When the S interstitial in C5Ta2Zr3 in No. 166 is calculated with DFT-r2SCAN, the change of the cell's net moment with one S atom added is 0.00 μB.

When the S interstitial in Co7NiSi16 in No. 225 is calculated with DFT-r2SCAN, the change of the cell's net moment with one S atom added is 0.00 μB.

When the S interstitial in C2UZr in No. 166 is calculated with DFT-r2SCAN, the change of the cell's net moment with one S atom added is 0.98 μB.